Computed values

Q: What does r²SCAN+U give for triclinic Sr₂Co₃O₈ in P1̄?
A: The shear modulus is 49.3 GPa, the Young's modulus is 132 GPa, the Poisson ratio is 0.34, the density is 5.10 g/cm³, the hydrostatic bulk modulus is 131 GPa and the universal anisotropy index is 2.2.

Q: What does r²SCAN+rVV10 give for tetragonal C₁₆H₁₆BLiO₂₀ in I4̄?
A: The hole mass (along c) is 32 m_e.

Task: estimate the r²SCAN result for monoclinic Nb₂CuAs in P2₁/m.
Answer: mean Bader charge (Nb) 0.97 e, mean Bader charge (Cu) -0.74 e and mean Bader charge (As) -1.20 e

Task: estimate the r²SCAN+U result for rhombohedral Ni₂Fe₃Sn(PO₄)₆ in R3.
Answer: shear modulus 53.4 GPa, Young's modulus 141 GPa, Poisson ratio 0.32, density 3.71 g/cm³, hydrostatic bulk modulus 129 GPa and universal anisotropy index 0.16

Q: What does r²SCAN+U give for trigonal LaCr(AsO₄)₂ in P3̄m1?
A: The distance to the next valence band of its spin is 0.04 eV.

Task: estimate the r²SCAN result for orthorhombic Sr₃Ir₃Si₂ in Pnma.
Answer: mean Bader basin volume (Sr) 18.5 Å³, mean Bader basin volume (Ir) 30.3 Å³ and mean Bader basin volume (Si) 14.4 Å³

Task: estimate the r²SCAN result for cubic YMgCuGa in F4̄3m.
Answer: volume 19.0 Å³/atom

Q: What does r²SCAN give for tetragonal CuAgAl₂ in P4/mmm?
A: The plasma frequency is 7.73 eV, the rms Fermi velocity is 10.1 ×10⁵ m/s, the resistivity times mean free path is 8.88 ×10⁻¹⁶ Ω m², the lowest plasma frequency is 7.71 eV, the highest plasma frequency is 7.75 eV and the resistivity times mean free path along best axis is 8.82 ×10⁻¹⁶ Ω m².

Q: What does r²SCAN give for orthorhombic ZrAs₂O₇ in Pnnm?
A: The mean electron effective mass is 0.53 m_e.

Task: estimate the r²SCAN result for monoclinic Bi₂O₃ in Pm.
Answer: electrons per atom (filled shells, Bi 6s) 1.7, band centre from the valence band top (filled shells, Bi 6s) -8.68 eV, electrons per atom (filled shells, Bi 6p) 1.4, band centre from the valence band top (filled shells, Bi 6p) -3.70 eV, electrons per atom (filled shells, O 2p) 5.0 and band centre from the valence band top (filled shells, O 2p) -2.68 eV

Q: What does r²SCAN give for cubic NbCoCuAl in F4̄3m?
A: The colour CIELAB (L*) is 77, the colour CIELAB (a*) is 4, the colour CIELAB (b*) is 3 and the colour CIELAB (C*) is 5.

Q: What does r²SCAN give for orthorhombic BaIr₂Si₂ in Fddd?
A: The wavelength (dip in reflectance) is 640 nm and the reflectance (dip in reflectance) is 31 %.

Task: estimate the r²SCAN+rVV10 result for orthorhombic La₂NTe in Cccm.
Answer: mean Bader basin volume (La) 26.3 Å³, mean Bader basin volume (N) 15.7 Å³ and mean Bader basin volume (Te) 43.2 Å³

Task: estimate the r²SCAN result for hexagonal MnZn₁₅ in P6̄m2.
Answer: states at the Fermi level 0.21 per eV per atom

Task: estimate the r²SCAN result for WCr in Pm-3m.
Answer: volume 13.7 Å³/atom

Task: estimate the r²SCAN+rVV10 result for monoclinic Ag₂ZrI₈ in C2/m.
Answer: volume 40.3 Å³/atom